{"formula": "amorphous InGaZnO4", "case": "O atom (bonded to 1 In, 1 Ga and 1 Zn; 3.67 Å from the defect) at interstitial H (charge -1; as a hydroxyl; nearest metals Ga at 2.5 Å, Ga at 2.7 Å, In at 2.8 Å, Ga at 3.2 Å and Zn at 3.2 Å)", "xc": "HSE06 on r2SCAN geometries", "remark": "such values missed their lab check; a learned potential made the glass; it may ionize in a larger cell; metals trap two of the electrons, and in HSE06 such forms are almost never as stable as charge +1; includes a lasting rearrangement of the glass", "¹⁷O QCC (C_Q) [MHz]": 5.69}